First-principles data

Ni4MoReTi6 (I4/mmm) by SevenNet-l3i5 (machine-learned potential) (remark: doubtful: the cell and its end members may not have kept one structure) → energy of mixing from Ti3MoNi2 and Ti3ReNi2 in the P4/mmm structure -0.859 meV/atom